MgP2SnS6, Hg incorporated on the P sublattice (Hg_P) in a sheet, site fraction 1/6 | r2SCAN | lattice parameter a: 6.352 angstrom | height difference Δz between the highest and lowest atoms: 3.383 angstrom | average bond length at the dopant site (4 nearest neighbors): 2.502 angstrom | relative variation of the area per atom: -0.262 %
Ti3Hf3N4O6 [Amm2], Cl incorporated on the O sublattice (Cl_O) (next to 4 Ti), with 8.33% chlorine | r2SCAN | lattice parameter a: 10.29 angstrom | lattice parameter b: 4.016 angstrom | c: 10.18 angstrom | average bond length at the dopant site (4 nearest neighbors): 2.608 angstrom | change in cell volume per atom: 3.335 %